According to r²SCAN, TbCoGe₂ (Cmcm, no. 63) has a bulk modulus of 116 GPa.
According to r²SCAN, Ta₂Mo₄C₅ (P2/m, no. 10) has a bulk modulus of 333 GPa.
At the r²SCAN level, Gd8Ta7WO32 (C2) shows a bulk modulus of 160 GPa.
At the r²SCAN level, VNiB₃ (Pmma, no. 51) shows a bulk modulus of 287 GPa.
At the r²SCAN+U level, NaNi₂Al₂Ge₂SbO₁₂ (C2, no. 5) shows a bulk modulus of 69 GPa.
Measurements on PbF2 (Fm-3m) find a bulk modulus of 63 GPa (cubic, 296 K, adiabatic). At the r²SCAN+rVV10 level, cubic PbF₂ shows a bulk modulus of 81 GPa.
At the r²SCAN level, Ba₃P₂Te₆ (R3̄c, no. 167) shows a bulk modulus of 23 GPa.
At the r²SCAN level, MnGa15As15Te (R3m) shows a bulk modulus of 69 GPa.
According to r²SCAN, Ti₂₉N₃₀ (P3m1, no. 156) has a bulk modulus of 293 GPa.
According to r²SCAN, NaMn₃Ir₂As (P4/nmm, no. 129) has a bulk modulus of 84 GPa.
At the r²SCAN level, KPt₄Ge₁₂ (Im3̄, no. 204) shows a bulk modulus of 106 GPa.
According to r²SCAN+D4, ThTe₂ (P6̄2m, no. 189) has a bulk modulus of 70 GPa.
According to r²SCAN, Ta₁₅C₁₃ (R3̄m, no. 166) has a bulk modulus of 319 GPa.
According to r²SCAN, Zr₈RuRh₃Cu₄Sn₈ (P4̄, no. 81) has a bulk modulus of 125 GPa.
According to r²SCAN, MgRhIr₂AlGe (Pnma, no. 62) has a bulk modulus of 208 GPa.
According to r²SCAN+rVV10, FeGaSi (Pmmm, no. 47) has a bulk modulus of 123 GPa.
At the r²SCAN level, Gd₃ScO₆ (Cmc2₁, no. 36) shows a bulk modulus of 141 GPa.
According to r²SCAN, BiW2O6 (C2/c) has a bulk modulus of 145 GPa.
According to r²SCAN, Ca4ZnO5 (R-3m) has a bulk modulus of 128 GPa.
According to r²SCAN, PtSnGe (Cmce) has a bulk modulus of 117 GPa.
At the r²SCAN level, V₄₇CrGa₁₅BC₁₆ (Pm, no. 6) shows a bulk modulus of 194 GPa.
At the r²SCAN level, LiGeNbO₅ (Pnma, no. 62) shows a bulk modulus of 105 GPa.
According to r²SCAN, CrFeCo₄Si₂ (P4/mmm, no. 123) has a bulk modulus of 239 GPa.
Measurements on BN (P63/mmc) find a bulk modulus of 36.7 GPa (h-BN). According to r²SCAN+D4, hexagonal BN has a bulk modulus of 142 GPa.
At the r²SCAN+rVV10 level, NiSnF₈ (P1̄, no. 2) shows a bulk modulus of 37 GPa.
At the r²SCAN level, Th₇Ge₂S₆ (Fm3̄m, no. 225) shows a bulk modulus of 93 GPa.
According to r²SCAN+rVV10, SiB5CP5 (P3m1) has a bulk modulus of 178 GPa.
At the r²SCAN+rVV10 level, SrPd4Sn12 (Im-3) shows a bulk modulus of 78 GPa.
According to r²SCAN, Li2SrSn2Te4 (R-3m) has a bulk modulus of 36 GPa.
At the r²SCAN level, Li16Zn8Ge8O31(O2) (P1) shows a bulk modulus of 88 GPa.
According to r²SCAN+rVV10, Sc3SiSe2 (C2/c) has a bulk modulus of 87 GPa.
At the r²SCAN+rVV10 level, B₅C₆N₅ (Cm, no. 8) shows a bulk modulus of 149 GPa.